Within r2SCAN+rVV10, Al/Ta-codoped Hf₀.₅Zr₀.₅O₂ in the antipolar Pbca phase, 6.25 cation% Al and 6.25 cation% Ta (stress-free, one quasi-random Hf14Zr14Al2Ta2O64 cell) is found to have an average Bader charge per Al atom of 2.60 e, an average Bader charge per Hf atom of 2.73 e, an average Bader charge per Zr atom of 2.69 e, an average Bader charge per Ta atom of 3.04 e and an average Bader charge per O atom of -1.36 e.

wurtzite AlN with Ca on 25% of the cation sites and Si on 25% of the cation sites (stress-free, one quasi-random Al24Ca12Si12N48 cell) was studied in r2SCAN+rVV10, where its average Bader charge per Al atom equals 2.49 e, its average Bader charge per Ca atom equals 1.44 e, its average Bader charge per Si atom equals 3.11 e and its average Bader charge per N atom equals -2.38 e.

wurtzite AlN alloyed with Ca and Zr at 16.7% and 16.7% of the cation sites, respectively ((0001) film at +1% biaxial strain, one quasi-random Al32Ca8Zr8N48 cell) was studied in r2SCAN+rVV10, where its average Bader charge per Al atom equals 2.48 e, its average Bader charge per Ca atom equals 1.44 e, its average Bader charge per Zr atom equals 2.27 e and its average Bader charge per N atom equals -2.27 e.

Within r2SCAN+rVV10, NaCl-type Al₀.₆₇Sc₀.₃₃N with 8.33% Mg and 8.33% Hf substitution on the cation sublattice (stress-free, one quasi-random Al24Sc16Hf4Mg4N48 cell) is found to have an average Bader charge per Al atom of 2.52 e, an average Bader charge per Sc atom of 1.89 e, an average Bader charge per Mg atom of 1.71 e, an average Bader charge per Hf atom of 2.38 e and an average Bader charge per N atom of -2.23 e.

Within r2SCAN+rVV10, layered hexagonal Al₀.₇₅Sc₀.₂₅N alloyed with Ga (16.7% of the cation sublattice), flat layers imposed (clamped to the wurtzite phase's (0001) plane at -1% biaxial strain, one quasi-random Al28Sc12Ga8N48 cell) is found to have an average Bader charge per Al atom of 2.52 e, an average Bader charge per Ga atom of 1.70 e, an average Bader charge per Sc atom of 1.85 e and an average Bader charge per N atom of -2.21 e.

Within r2SCAN+rVV10, layered hexagonal (held flat) AlN with Hf on 4.17% of the cation sites and C on 4.17% of the anion sites (stress-free, one quasi-random Al46Hf2C2N46 cell) is found to have an average Bader charge per Al atom of 2.52 e, an average Bader charge per Hf atom of 2.31 e, an average Bader charge per N atom of -2.50 e and an average Bader charge per C atom of -2.94 e.

Within r2SCAN+rVV10, (Al, Ta)-codoped t-HfO₂ (P42/nmc) with dopants on 3.12% and 3.12% of cation sites, respectively (stress-free, one quasi-random Hf30AlTaO64 cell) (remark: the tetragonal cell is distorted, and is tetragonal only on average) is found to have an average Bader charge per Al atom of 2.59 e, an average Bader charge per Hf atom of 2.74 e, an average Bader charge per Ta atom of 3.03 e and an average Bader charge per O atom of -1.37 e.

layered hexagonal AlN alloyed with Sc (33.3% of the cation sublattice), flat layers imposed (clamped to the wurtzite phase's (0001) plane at +1% biaxial strain, one quasi-random Al32Sc16N48 cell) was studied in r2SCAN+rVV10, where its average Bader charge per Al atom equals 2.52 e, its average Bader charge per Sc atom equals 1.86 e and its average Bader charge per N atom equals -2.30 e.